First-principles data

When an isolated sheet of CuTeSeCl (space group P2₁/c) (1 layer thick) is calculated with r²SCAN+D3(BJ), the ionization potential is 5.40 eV.

We ran HSE06 on InAlSe2 (space group C2/c) and found that its theoretical min. direct gap is 1.512 eV.